Calculated properties

crystal	symmetry	system	method	remark	result
SiO2 on Si(001) under 1.5% biaxial tension	-	Si atom (bonded to 4 O at 1.62 to 1.64 Å; 5.4 Å from the defect's centre; 4.0 Å into the amorphous SiO2 from the other interface) at interstitial H (charge +1; 4.7 Å into the amorphous SiO2 from the interface) in a stack	HSE06 ΔSCF	atoms' shifts narrowly missed their lab check; one small model of the interface; the frozen core made Si's shifts 12% too large in test molecules	Si 2p core-level shift relative to the same atom in the defect-free structure 0.53 eV
RhSi	P2₁3, no. 198	B20-structured	r²SCAN	-	net Bader charge of Si on the site with 7 Rh and 6 Si nearest neighbors 0.86 e; net Bader charge of Rh on the site with 7 Si and 6 Rh nearest neighbors -0.86 e